Simulation summary

| crystal | symmetry | case | theory | remark | highest-frequency Γ mode without LO–TO splitting [1/cm] |
|---|---|---|---|---|---|
| L10 VIr | P4/mmm, #123 | (100)-plane biaxial strain: -0.5% | MACE-MPA-0 (machine-learned potential) | without LO-TO splitting | 225 |